{"formula": "ordered Sn0.25Si0.75O2", "sg": "P2, monoclinic", "xc": "r²SCAN", "energy of mixing from SnO2 and SiO2 in the Pbcn structure [meV/atom]": 83.64}